First-principles data

[r2SCAN-D4/SMD//B3LYP-D4] Si–N bond-breaking step in the wet etching of SiCN (modeled by the Si(CH2SiH3)(OH)2-NHSiH3 cluster) by aqueous HF with H3PO4, 3 further explicit waters, etchant at 1 mol/L, its parts already together, associative path (remark: this method missed its lab check; the change with temperature is unreliable; ωB97M-V's Si-N barriers are far below those from measured etch rates): log₁₀(k_TST/s⁻¹) per bond (80 °C, [preassociated etchant] = 1 M) = 5.3, log₁₀(k_TST/s⁻¹) per bond (160 °C, [preassociated etchant] = 1 M) = 4.6
[RPBE-D3//r2SCAN+rVV10] CoCp2 adsorbed on hydroxylated wurtzite ZnO(0001), with 5.6 bridging OH per nm², coverage 0.92 per nm², reacted: split into CoC5H5 (on O) and C5H5 (on Zn), 5 Co-C bonds opened (remark: not checked against measurements; the slab has an unscreened polarization field; other products may be lower): ΔE_ads, reactive, from the gas phase (exothermic < 0) = -1.81 eV
[optB86b-vdW] polar α-In2Se3-type monolayer In2S3 carrying a GaSe-type InS monolayer on top, 1×1 on 1×1 cells, the polar layer strained to fit, as the polar layer's dipole switches from away from GaSe-type InS to toward it (remark: not checked against measurements): change in total energy per unit area = 0.66 meV/Å², change in electrostatic potential discontinuity (vacuum above the slab minus vacuum below it) = 2.783 V, change in the mean electrostatic potential at GaSe-type InS's atoms relative to the polar layer's = 1.348 V
[r2SCAN+rVV10] monoclinic (P21/c) HfO2 with Sc on 12.5% of the cation sites and W on 6.25% of the cation sites, stress-free, one quasi-random Hf26Sc4W2O64 cell: β angle = 99.2 °, V/N_cation = 33.90 Å³
[r2SCAN+rVV10] InP(110) + 12.2 Br/nm² (adsorbed on the bare surface), 1.47 nm² cell (remark: a rebuilt layer, which a real surface needn't reach; this method missed its lab check on level shifts): change in the vacuum level from the unmodified surface, with potentials aligned deep in the slab = 1.02 eV
[r2SCAN on r2SCAN+rVV10 geometries] bare Si0.5Ge0.5(100), with buckled dimers (p(2×2)), N atom (in C9H17HfN2; bonded to 2 C and Hf; one of 2 alike) of reacted HfCp(NMe2)3 (split into C9H17HfN2 (on Ge) and C2H6N (on Si)), coverage 0.82 per nm² (remark: one random arrangement of the alloy; other products may be lower): atoms-in-molecules (AIM) charge on N in the ground state = -1.28 e, net Bader charge of the core-ionized nitrogen atom, core-hole charge included = -1.21 e, Bader electrons gained by the adsorbate upon core-hole creation (overestimates the charge transfer) = 0.25, max–min spread in initial-state N 1s chemical shifts among like atoms = 0.19 eV
[DFT (r2SCAN)] amorphous Ga-Zn-O with Ga:Zn = 1:1, Ga atom (bonded to 5 O; 3.89 Å from the defect) at an O vacancy holding two H (charge 0; as two H on metals; the missing O was bonded to 2 Ga and 1 Zn; nearest metals Ga at 1.8 Å, Ga at 1.9 Å, Zn at 2.4 Å, Zn at 2.6 Å and Ga at 3.4 Å) (remark: not checked against measurements; a learned potential made the glass; includes a lasting rearrangement of the glass; with the core hole its sign may differ): ΔEB(Ga 1s, initial state) with respect to the pristine-film Ga average = -0.08 eV, Ga 1s BE shift (initial state only, same atom, defective minus pristine) = 0.01 eV
[DFT (r2SCAN)] an O vacancy near the interface of SiO2 on Si(110), 0.7 Å into the amorphous SiO2 from interface 1, at a site bonded to 2 Si (remark: one site in one model; shallow levels aren't counted): stable charge state throughout the Si band gap = 0.00 e